At the DFT-r2SCAN level, a neutral vanadium-on-tungsten antisite (8-fold site) in tetragonal V4W3 (I4/mmm, #139) (35-atom cell) shows a density of states N(E) averaged over approximately EF ± 0.4 eV of 1.052 states/eV per atom.